First-principles data

r2SCAN+rVV10 run on a free-standing (100) film of 6 cation layers cut from non-polar orthorhombic (Pbcn) HfO2, indexed on a 4.9 × 5.7 × 5.2 Å cell, at -3% biaxial strain, bare (remark: this method missed its lab check; it may have no barrier to the lower form; only metastable) finished: Δd_1,2/d_bulk (cation layers counted from the higher-vacuum-level face) = 7.3 %, Δd_2,3/d_bulk (cation layers counted from the higher-vacuum-level face) = -0.7 %, Δd_3,4/d_bulk (cation layers counted from the higher-vacuum-level face) = -0.3 %, Δd_4,5/d_bulk (cation layers counted from the higher-vacuum-level face) = 3.7 %, Δd_5,6/d_bulk (cation layers counted from the higher-vacuum-level face) = -12.6 %
ωB97M-V/C-PCM//B3LYP-D4 run on Si-O bond breaking by H2O in the water-solvated Si(OH)2F-OSiH3 cluster model of SiO2, no added explicit water, 1 mol L⁻¹ etchant, associative reaction path (remark: this method missed its lab check) finished: Gibbs free energy of activation ΔG‡ at 25 °C for the greatest climb from the reactants or any previously reached minimum = 125.2 kJ/mol, base-10 logarithm of the per-bond Eyring rate (s⁻¹) in neat water at 25 °C = -9.1